Calculated properties

crystal; functional; shortest interatomic distance across the interface [Å]; potential step due to the interface dipole [eV]
film of B2 PrMg(110) on cubic SrTiO₃(110), fit 3; r2SCAN+rVV10; 2.03; -0.448